DFT results

r²SCAN run on Ni3Pt2B2 (space group C2/c) finished: formation energy per atom = -0.22 eV per atom
r²SCAN run on TlPr3O6 (space group Ia-3) finished: formation energy per atom = -2.81 eV per atom
r²SCAN run on CaPr2In3 (space group P4/mmm) finished: formation energy per atom = -0.61 eV per atom
rev-vdW-DF2 run on 1H-CaAlSi (space group P-6m2) finished: formation energy per atom = -0.43 eV per atom